protolytic elimination of HCl from InClI$_{2}$ + HI to form InI$_{3}$ in the gas phase / ωB97M-V//ωB97X-D3(BJ) / 298 K reaction enthalpy -26.8 kJ/mol / molar Gibbs energy change on reaction at 100 °C and a pressure of 1 bar -21.4 kJ/mol / molar Gibbs energy change on reaction at 200 °C and a pressure of 1 bar -19.8 kJ/mol / molar Gibbs energy change on reaction at 300 °C and a pressure of 1 bar -18.2 kJ/mol / molar Gibbs energy change on reaction at 400 °C and a pressure of 1 bar -16.5 kJ/mol
zinc blende Si$_{0.5}$Ge$_{0.5}$ (F$\bar{4}$3m), Au dopant on a Si site ($\mathrm{Au_{Si}}$), chemically ordered alloy, total spin moment of 1 μ_B in the 0 charge state and 0 μ_B in the -1 charge state / HISS (remark: the spin is unsure; this method missed its lab check) / acceptor ionization energy (0/1-) 0.60 eV / (0/1-) thermodynamic transition level below the conduction band edge 0.75 eV
WZ ZnO(0001) between (0001)-oriented zirconium plates with no voltage across them, film of 8 cation planes, hcp Zr strained in-plane to the film, one polarization domain / PBEsol on r2SCAN+rVV10 geometries (remark: the same calculation in r2SCAN+rVV10 missed its lab check; an interface reacted; sensitive to the k-mesh; a band edge is near the Fermi level in r2SCAN+rVV10, so carriers may spill into the film; includes any change in the interface's bonding) / ferroelectric modulation of the electron barrier height (polarisation away from minus towards the electrode) 0.03 eV
MoN (molybdenum mononitride) (Pnma), V_N–P complex / RPBE on rescaled r2SCAN geometries (remark: not checked against measurements; the small cell strains the interstitial, raising its energy) / log₁₀ c$_{v}$ for 50% P trapping at 100 °C (c$_{v}$ in vacancies per host atom) -52.6 / log₁₀ c$_{v}$ for 50% P trapping at 400 °C (c$_{v}$ in vacancies per host atom) -29.1 / log₁₀ c$_{v}$ for 50% P trapping at 800 °C (c$_{v}$ in vacancies per host atom) -18.2
cubic yttrium oxide, Al-O pair ($\mathrm{Al_{Y}}$–$\mathrm{O_{i}}$), charge +2, C1 symmetry, atom: the defect's O, with 2 O, 1 Al and 1 Y as neighbours / r2SCAN / largest wavenumber from the one-atom partial Hessian (rest of the lattice frozen) 705 cm^-1 / single-atom vibrational frequency along the axis of intermediate stiffness with all other atoms frozen 498 cm^-1 / Einstein wavenumber along the softest principal axis (all other atoms fixed) 363 cm^-1
Ta-O bond breaking by F⁻(aq) in Ta$_{2}$O$_{5}$ modeled as a TaO(OH)$_{2}$-OTaO(OH)$_{2}$ cluster, no further explicit waters, etchant at 1 mol/L, a path on which the metal first binds the new group / PBE0-D3(BJ)/SMD//B3LYP-D4 (remark: this method missed its lab check; includes the metal's uptake of water; the metal may hold too few waters; with so few waters the separated reactants lie too high, so the etchant seems too reactive; forms with a further bridge, which can be much lower, were left out) / G(reactant complex) − G(separated reactants) at 25 °C -59.2 kJ/mol / Gibbs energy of activation Δ‡G for TS1 measured from the isolated reactants (formation of the Ta-F bond, 25 °C) -43.6 kJ/mol / G$_{rel}$ of the intermediate after coordination of a new non-water ligand to the metal and before bond cleavage (25 °C, reference: separated reactants) -114.7 kJ/mol / relative free energy of TS2 at 25 °C (Ta-O cleavage, separated reactants taken as zero) -42.1 kJ/mol / G$_{rel}$ of the product complex (25 °C, reference: infinitely separated reactants) -47.6 kJ/mol
Pd$_{2}$Si (palladium silicide) (P$\bar{6}$2m), Fe$_{2}$P-type, uniaxial tension along [10$\bar{1}$0], other stress components relaxed / RPBE (remark: the structure may change to another form before the highest stress; past the first instability in r2SCAN) / true axial stress σ$_{t}$ under 45% tensile strain 11.7 GPa / true axial stress σ$_{t}$ under 47.5% tensile strain 11.8 GPa / true axial stress σ$_{t}$ under 50% tensile strain 11.7 GPa / true axial stress σ$_{t}$ under 52.5% tensile strain 11.6 GPa
freestanding AlN thin film with (0001) orientation and 6 cation layers derived from the wurtzite structure (P63mc), (2×2) surface cell, NH$_{2}$⁻ on the positive face and H⁺ on the negative face, 2 of each added per 33 Å² / r2SCAN+rVV10 (remark: not checked against measurements; unsure, as the film's gap is nearly or fully closed in r2SCAN+rVV10; includes the effect of the field from its faces' net charge; the bare film is only metastable) / energy of reaction of the pristine film with NH$_{3}$, per charge pair formed on its faces (negative if exothermic) -5.332 eV
α-cristobalite SiO$_{2}$(101) slab terminated by 2.4 Me3SiO and 2.4 OH groups per nm² of surface, C atom (in a molecule with no bond to the surface; bonded to 2 H and 2 C; one of 2 alike) of intact adsorbed BuOH, adsorption density 0.61 nm⁻² / PBEsol ΔSCF on r2SCAN+rVV10 geometries (remark: not checked against measurements; one of several forms of this termination) / core-level C 1s binding-energy shift (relative to C bonded to 2 H and 2 C in gaseous BuOH, a mean over 2 such atoms) -1.08 eV
bare Ir(111), ordered monolayer of the sulfonic acid C8H18O3S (R-SO3H → RSO3* + ½ H2, R = octyl), 4.49 molecules per nm², 2 per cell / rev-vdW-DF2 (remark: not checked against measurements) / work function of the bare surface 5.79 eV
surface-fluorinated wurtzite ZnO(10$\bar{1}$0), θ(F) = 11.9 nm⁻², ligand transfer F* + SnCl2 → Cl* + SnFCl, which hands Cl to a top Zn atom (originally bonded to 4 F and 1 O), A = 1.34 nm² per surface cell / HSE06-D3(BJ)//r2SCAN+rVV10 (remark: not checked against measurements; the surface is metastable, as it has a lower form) / most strongly bound state energy found, relative to the isolated reactants -1.94 eV / reaction energy from the strongest-bound state located to the separated products 1.58 eV
baddeleyite-type hafnium oxide, Ca-Si pair ($\mathrm{Ca_{Hf}}$–$\mathrm{Si_{Hf}}$), charge -2, atom: Ca with 7 O at 2.18 to 2.42 Å, part of the defect / HSE06 ΔSCF on r2SCAN geometries (remark: such values missed their lab check, which had only other elements) / Ca 2p XPS chemical shift vs. Ca on the Hf site (q = -2) 0.53 eV
gas-phase ion-pair formation e⁻ + PtCpMe3 → PtCpMe2⁺ + CH3⁻ + e⁻ / ωB97M-V//ωB97X-D3(BJ) (remark: not checked against measurements) / 0 K thermochemical limit for the reaction 9.15 eV
amorphous ternary oxide containing indium and zinc in a mole ratio of 2 to 1, O atom (bonded to 2 In and 3 Zn at 2.08 to 2.30 Å), pristine, quenched model 3 / r2SCAN (remark: such values missed their lab check; a learned potential made the glass; the sign means little, as η is near 1) / ¹⁷O quadrupole coupling constant (C_Q) 1.85 MHz / quadrupole asymmetry parameter η 0.97
amorphous In-Ga-Zn oxide (In:Ga:Zn = 1:1:2), In atom (bonded to 6 O; 2.63 Å from the defect) at interstitial H (charge -1; as a hydroxyl; nearest metals Zn at 2.4 Å, In at 2.6 Å, In at 2.7 Å, Ga at 2.9 Å and Zn at 2.9 Å) / r2SCAN (remark: not checked against measurements; a learned potential made the glass; it may ionize in a larger cell; metals trap two of the electrons, and in HSE06 such forms are almost never as stable as charge +1; includes a lasting rearrangement of the glass; without the cell's charged background, about 0.2 eV higher per unit of positive charge; with the core hole its sign may differ) / In 1s binding energy shift in the initial-state approximation, relative to the In mean in the pristine film 0.23 eV / defect-induced initial-state shift in the In 1s binding energy of the same atom 0.13 eV
ordered Hf$_{0.5}$Zr$_{0.5}$O$_{2}$ (Pc), N-N pair ($\mathrm{N_{O}}$–$\mathrm{N_{O}}$), polar orthorhombic phase, Hf and Zr in alternate (001) planes, charge +1, spin 1/2, on the O site with 1 Hf and 2 Zr at a mean 2.11 Å and the O site with 1 Hf and 2 Zr at a mean 2.11 Å, about C1 symmetry, nucleus: N with 1 N at 1.36 Å, 2 Zr at 2.19 to 2.20 Å and 2 Hf at 2.34 to 2.90 Å, part of the defect, 1.36 Å from the atom with the most spin / r2SCAN on HSE06 geometries (remark: in a test radical the isotropic part was over 25% off the all-electron value) / isotropic ¹⁴N hfcc 13.0 MHz / ¹⁴N dipolar HFCC A$_{dip}$ (A∥ = A$_{iso}$ + 2A_dip) 14.8 MHz